DFT results

| Formula | Symmetry | Case | Functional | Remark | Result |
|---|---|---|---|---|---|
| monoclinic ZrO2 | P21/c | Pt_{Zr} center, charge +2, spin 1, about C1 symmetry, nucleus: Pt with 6 O at 1.93 to 1.98 Å, part of the defect, 1.96 Å from the atom with the most spin | hybrid DFT (HSE06) | transition-metal guests' couplings missed their lab check; a lower, rearranged state exists; the orbital term is left out, and may be large | axial ¹⁹⁵Pt hyperfine coupling b (A∥ = a + 2b) -83.4 MHz |
| interstitial H near the interface of ZrO2/SiO2 on Si(001) | - | 1.6 Å into the amorphous ZrO2 from interface 3, the second interface of SiO2 with ZrO2, bonded to 1 O at charge +1, bonded to 2 Zr at charge -1, Fermi level at the VBM of Si, against H2 molecules | HISS | one site in one model; not checked against measurements | formation energy (charge +1) -0.17 eV |
| Au(100) surface carrying 23.8 adsorbed fluorine atoms per nm², with no termination before adsorption | - | surface unit cell of 1.34 nm² | r²SCAN+rVV10 | a rebuilt layer, which a real surface needn't reach; from a provisional projection | mean ICOHP of the intact back bonds to Au before the modification (lifted surface Au bonded to 4 F of the added atoms) -0.83 eV; mean ICOHP of the intact back bonds to Au after the modification (lifted surface Au bonded to 4 F of the added atoms) -0.05 eV |
| the gas-phase protolysis W(CH3)6 + N2H4 → W(NH2NH)(CH3)5 + CH4 | - | - | ωB97X-D3(BJ) | - | activation entropy at 298 K and 1 bar (from separated reactants, singlet path) -207.3 J/(mol K); zero-point contribution to the activation enthalpy (from separated reactants, singlet path) 6.1 kJ/mol |